Computed values

[r2SCAN, from the optical spectrum] La4SnTe3 in Cmmm: plasma frequency of the conduction electrons = 3.58 eV
[r2SCAN, from the optical spectrum] C3Ti5V in C2/m: plasma frequency of the conduction electrons = 2.63 eV